Calculated properties

hybrid DFT (HSE06) gives Se on Ge's site in zinc-blende GeSi in F-43m (ordered model, charge +1, 1 unpaired electron) (remark: from a small supercell, whose images affect the defect strongly) an on-site force constant of Se (softest direction) of 5.9 eV/Å², an on-site force constant of Se (intermediate direction) of 5.9 eV/Å² and an on-site force constant of Se (stiffest direction) of 7.4 eV/Å².

hybrid DFT (HSE06) gives Se_N in wurtzite gallium(III) nitride (net charge +1 e) an on-site force constant of Se (softest direction) of 17.7 eV/Å², an on-site force constant of Se (intermediate direction) of 17.7 eV/Å² and an on-site force constant of Se (stiffest direction) of 18.0 eV/Å².